Calculated properties

formula  space group  case  functional  remark  E_f [eV]
Nb3TaTi4C8  #12  point defect V_Ti⁰ (site 1 of 2), 48-atom cell, chemical potentials of the pure elements  PBEsol  -  6.96
Ba2Pt3Zn6  P31m  neutral Zn vacancy (8-fold site), 33-atom cell, from the pure elements  PET-OMAD-S (machine-learned potential)  -  0.78
HfZr2  P6/mmm  neutral Zr-on-Hf antisite, 36-atom cell, Zr-rich  r2SCAN+SOC  doubtful: it includes the strain energy of another functional's geometry  -0.04
Ti5Si3  #140  point defect C_i⁰, 32-site supercell, μ_Si at the Si-rich limit  PBEsol  -  0.18
AlGa3In4As8  #6  point defect In_Ga⁰ (site 1 of 3), 32-atom cell, chemical potentials of the pure elements  r2SCAN  -  0.18
Sn3Ni2IrLa3  #157  point defect V_Sn⁰, 27-atom cell, chemical potentials of the pure elements  HSE06  doubtful: it includes the strain energy of another functional's geometry  2.94
In2GaTe2Se  I4mm  neutral Te-on-Ga antisite, 30-atom cell, from the pure elements  PET-OMat-S (machine-learned potential)  -  0.34
Na2CS3  #15  point defect V_C⁰, 36-atom cell, chemical potentials of the pure elements  optPBE-vdW  doubtful: it includes the strain energy of another functional's geometry  0.01
ZnPd14Sc  #123  point defect V_Pd⁰ (site 4 of 5), 32-atom cell, chemical potentials of the pure elements  r2SCAN+SOC  doubtful: it includes the strain energy of another functional's geometry  1.21
Sn2Si6C7Ge  Cm  neutral C vacancy (site 4 of 7), 32-atom cell, from the pure elements  r2SCAN  -  1.11
Cs2CuAuI6  I4/mmm  neutral Cs interstitial, 30-atom cell, from the pure elements  MACE-MPA-0+D3(BJ) (machine-learned potential)  -  -1.56
MnCaGe2O7  #5  point defect Mn_Ge⁰, 33-atom cell, chemical potentials of the pure elements  PBEsol  -  0.58
CuPd3Pt2  #123  point defect V_Pt⁰, 54-atom cell, chemical potentials of the pure elements  PET-OMAD-S (machine-learned potential)  -  1.53
InPd9Mg2  #123  point defect Mg_Pd⁰ (site 3 of 4), 24-atom cell, chemical potentials of the pure elements  PBEsol  -  -0.84
MnSr2Te2F2  #115  point defect V_Sr⁰, 28-atom cell, chemical potentials of the pure elements  mBEEF  doubtful: it includes the strain energy of another functional's geometry  5.80
Al3Ga4N5P2  #8  point defect V_N⁰ (site 5 of 5), 28-atom cell, chemical potentials of the pure elements  PET-OMat-S (machine-learned potential)  -  2.78
ordered Zr0.4Ti0.6C  #166  point defect V_Ti⁰ (site 2 of 2), 40-atom cell, chemical potentials of the pure elements  PBEsol  -  9.50
TiNb2Pt  P42/mmc  neutral Ti vacancy, 32-atom cell, from the pure elements  PBEsol  -  3.14
Al5Ga3N4P4  #6  point defect V_P⁰ (site 1 of 4), 32-atom cell, chemical potentials of the pure elements  SevenNet-l3i5+D3(BJ) (machine-learned potential)  doubtful: it relaxed to a cell whose proportions differ from the given one's by over 8%  2.32
CuCo2Y5  #69  point defect V_Cu⁰, 32-atom cell, chemical potentials of the pure elements  PET-OMat-S (machine-learned potential)  -  1.20
Cu4Y4K2Se9  #12  point defect V_Se⁰ (site 2 of 5), 38-atom cell, chemical potentials of the pure elements  PBEsol  doubtful: it relaxed to a cell whose proportions differ from the given one's by over 8%  3.42
Zn2AgMg5  #69  point defect O_i⁰, 32-atom cell, chemical potentials of the pure elements  r2SCAN  -  -3.80
ordered Sn0.6Ge0.4  #119  point defect Ge_Sn⁰ (site 2 of 3), 30-site supercell, μ_Sn at the Sn-rich limit  PBEsol  -  -0.02
Rh6LaSi3Sb  #187  point defect V_Rh⁰ (4-fold site), 33-atom cell, chemical potentials of the pure elements  r2SCAN  -  1.14